Computed values

crystal; symmetry; case; theory; remark; result
ScAl; Pm-3m; free-standing 0.24 nm thick (110) film, 1 atomic layer; PBEsol on rescaled r2SCAN geometries; "not checked against measurements; the relaxation wasn't fully converged"; "energy per atom relative to the bulk crystal at 0 K 1.467 eV/atom; effective surface energy γ_eff at 0 K (excess energy per nominal area) 1.48 J/m²"
fluorinated α-Al2O3 (0001) surface with an F coverage of 15.3 nm⁻²; -; ligand transfer F* + CH3COCl → Cl* + CH3COF, which hands Cl to a top Al atom (originally bonded to 3 O and 3 F), cell area 1.37 nm²; ωB97M-V//r2SCAN+rVV10; "r2SCAN+rVV10 missed its lab check on barriers; a higher saddle may lie on the way; a surface atom is also pulled from its site; the product has a lower form; the products lie above the transition state; the saddle covers only part of the step"; max_(i<j) (E_j − E_i) along the reaction path, including desorption 2.82 eV
a single Ti adatom on TiN(111), with a full layer of NH in the places of the next N; -; -; RPBE; "the same calculation in r2SCAN+rVV10 missed its lab check on metal adatoms; it has partly or wholly broken a bond of the surface; an idealized termination"; E_ad, free-atom reference (negative for exothermic adsorption) -5.716 eV
reaction Al(iPr-amd)(C2H5)2* → Al(C2H5)2* + iPr-amd* on Al/Cu-terminated η2-CuAl(001) (axes b < c < a); -; iPr-amd: N,N'-diisopropylacetamidinate; optB88-vdW//rev-vdW-DF2; the same calculation in rev-vdW-DF2 missed its lab check; "activation barrier relative to the adsorbed reactant 0.15 eV; E_TS relative to the gas-phase reactant -1.36 eV"
MoC; P-6m2, hexagonal; Bi atom occupying a C lattice site, chemical-potential range limited by precipitation of the pure elements or by vacancies forming spontaneously, without other compounds as competing phases; r²SCAN; not checked against measurements; "defect formation energy of dissolved Bi, Mo-rich chemical potentials, bulk Bi reference 9.66 eV; defect formation energy of dissolved Bi, C-rich chemical potentials, bulk Bi reference 10.09 eV"
antiferroelectric ZrPbO3; -; Se atom occupying an O lattice site, 4f position, CN = 2 (Zr), average bond length 2.05 Å; r²SCAN; -; "shortest Se–Zr bond length, q = -4 2.58 Å; Se off-site displacement, q = -4 0.18 Å"
amorphous indium gallium oxide with an atomic In:Ga ratio of 3:1; -; "In atom (bonded to 5 O; 3.84 Å from the defect) at an O vacancy holding one H (charge +1; as H on metal; the missing O was bonded to 3 In and 1 Ga; nearest metals In at 2.0 Å, In at 2.4 Å, Ga at 2.5 Å, In at 2.6 Å and In at 2.8 Å)"; HSE06 on r2SCAN geometries; "such values missed their lab check, which had only other elements; a learned potential made the glass; includes a lasting rearrangement of the glass"; indium-115 quadrupolar coupling C_Q -220 MHz
bare Al(111); -; "Cl atom (in AlCl2; bonded to Al, and to Al of the surface) of the adsorbed product of the step AlCl3 → AlCl2* + Cl*, coverage 0.91 per nm²"; RPBE ΔSCF on r2SCAN+rVV10 geometries; "its lab check passed, but had no case like this; the product may have lower forms"; Cl 2p3/2 binding energy (referenced to the Fermi level, calibrated to one measured line) 199.12 eV
amorphous InGaZnO4 surface model (OH coverage = 6.9 nm⁻²); -; "gain peak (mostly the O-H stretch of OH bonded to Ga) in the infrared difference spectrum (after less before, reacting groups only, field normal to the surface, 20 cm-1 line width) of the step O-Si(SiCl3)Cl2* + H2O → O-Si(SiCl3)Cl(OH)* + HCl (earlier: Si2Cl6 binds at O-H and loses Cl as HCl; SiCl3 = trichlorosilyl), simulation cell of 1.2 nm²"; r2SCAN+rVV10; "such values missed their lab check in r2SCAN+rVV10; one small patch, and a learned potential made the glass; the product may have lower forms"; harmonic vibrational wavenumber ν̃ 3781 1/cm
wurtzite ZnO(10-10), fluorinated, F coverage 11.9 nm⁻²; -; etch step *ZnF + *O + HF(g) + HF(g) → *ZnF-F + *O-H + HF(g), where F is shared with Zn and Zn (HF splitting its H-F bond over ZnF and O, with a second HF as the proton's relay), Zn site with starting neighbours O 1.88 Å, O 1.93 Å, O 1.99 Å, F 2.05 Å, cell area 1.34 nm²; RPBE//r2SCAN+rVV10; "not checked against measurements; a barrierless path may exist; a higher saddle may lie on the way; the saddle covers only a later part of the step; the saddle may be that of another motion; the surface is metastable, as it has a lower form"; "activation energy barrier with the start of the path taken as zero 0.07 eV; E_TS (relative to separated reactants) -0.59 eV; ΔE_overall (maximum of later-state minus earlier-state energy, incl. desorption) 0.48 eV"
uncoated θ-TaN(0001) whose outermost layer is Ta; -; ordered monolayer of the phosphonic acid C6H7O3P (R-PO(OH)2 → RPO3H* + ½ H2, R = phenyl), grafting density 4.48 molecules/nm², 2 per simulation cell; rev-vdW-DF2; "not checked against measurements; the uncoated surface has a lower, rebuilt form; a packing with broken molecules is lower, so the layer may not last"; "energy change per molecule on reaction of the gas with the uncoated surface (negative if energy is released) -3.55 eV; areal reaction energy ΔE/A (uncoated surface and gas as reference, ΔE < 0 favorable) -15.9 eV/nm²"
monoclinic HfO2; -; complex of an In atom occupying a Hf lattice site and a N atom occupying an O lattice site, charge -1, spin 1/2, on the O site with 3 Hf at a mean 2.08 Å, about C1 symmetry, nucleus: O with 4 Hf at 2.13 to 2.25 Å, 2.94 Å from the atom with the most spin; PBEsol on HSE06 geometries; this charge is never the stable one; "a_iso(¹⁷O) -4.95 MHz; axial component of the ¹⁷O hyperfine tensor, (A∥ − A_iso)/2 -2.86 MHz; ¹⁷O C_Q -0.69 MHz; spin-up minus spin-down electron count in the atom's Voronoi cell 0.018 electrons"
amorphous In-Zn oxide (In:Zn = 2:1); -; O atom (bonded to 3 In and 1 Zn at 2.01 to 2.25 Å), defect-free, quenched sample 7; r2SCAN with semicore states; "such values missed their lab check; a learned potential made the glass"; ¹⁷O quadrupole coupling constant (C_Q) 2.54 MHz
AbC AcB-stacked antiparallel heterobilayer of CdCl2 on ZrSe2; -; stacking listed bottom to top, anions in uppercase, layers strained to a common in-plane lattice constant; rev-vdW-DF2 with spin-orbit coupling; not checked against measurements; "valence-band maximum (VBM) at Γ vs. vacuum above the slab -5.578 eV; fraction of the VBM state localized on layer 1 from the bottom 100 %; fraction of the VBM state localized on layer 2 from the bottom 0.00 %; E_C(M) − E_vac,top -5.253 eV; layer 1 character of the conduction-band minimum (bottom layer = 1) 100 %; layer 2 character of the conduction-band minimum (bottom layer = 1) 0.00 %"
pristine rutile TiO2(110); -; ligand transfer O* + MoF6 → O-MoF5* + F*, which hands F to a top Ti atom (originally bonded to 5 O), cell area 1.15 nm²; transition-state theory on HSE06-D3(BJ)//r2SCAN+rVV10; "not checked against measurements; a barrierless path may exist; sensitive to the slab's thickness"; "log10 of the reaction rate per free site (s⁻¹) from the gas at 1 Torr and 250 °C 4.3; log10 of the reaction rate per free site (s⁻¹) from the gas at 1 Torr and 350 °C 3.8"
α-cristobalite SiO2(101) with 4.9 single silanols per nm²; -; "band of the bend of OH bonded to B (mixed with the B-O stretch of OH bonded to B; the 2nd highest in wavenumber of 3 such; one mode per cell) at the reacting site before the step B-O-H* + Hf(NMe2)4 → B-O-Hf(NMe2)3* + HNMe2 (earlier: BCl3 binds at O-H and loses Cl as HCl, then H2O replaces the grafted group's Cl with OH, releasing HCl (twice)), 1.6 nm² cell"; rev-vdW-DF2; such values missed their lab check in r2SCAN+rVV10; harmonic vibrational wavenumber ν̃ 1017 1/cm